Calculated properties

Task: estimate the DFT (PBEsol) result for a Sb atom occupying a Te lattice site (SbTe) in Na3TeF [R-3m] (substituted fraction x = 1/7).
Answer: total spin magnetic moment of the cell 1 μ_B and largest single-site spin moment (m_max) 0.210 μ_B

Q: What does HSE12 give for the (110) V2WFe surface [Fm-3m] (4.2 Å thick)?
A: The calculated band gap Eg is 0.00 eV.

Q: What does DFT (LDA) give for Cd substituting for Al in LiHfPtAl [F-43m] (1 in 8) (remark: doubtful: the moment doesn't fit the electron count, so bands are partly filled on this k-mesh)?
A: The calculated widest DOS gap near the Fermi level EF is 1.302 eV and the calculated E_gap (HOMO-LUMO) is 0.000 eV.

Task: estimate the DFT (r2SCAN) result for La2Pd6Sn [P-3m1].
Answer: V/N 20.0 Å3/atom